formula  space group  system  expt.  method  remark  average electron effective mass [mₑ]
ordered Hf0.25Zr0.75O2  Amm2  biaxial ε_∥ = +0.75%, (001) plane  -  DFT (PBE)  -  0.83
moissanite-6H (carborundum)  -  biaxial ε_∥ = +4.5%, (0001) plane  unstrained SiC (6H, P63mc): electron mass = 0.61 m_e  DFT (PBEsol)  -  0.39
strontium hafnium zirconium oxide Sr3HfZrO7  I4mm  -  -  r2SCAN meta-GGA  -  0.54
ordered Mo0.5W0.5Se2  P-3m1  ε_[11-20] = +2.4%, uniaxial  -  DFT (PBE)  doubtful  0.57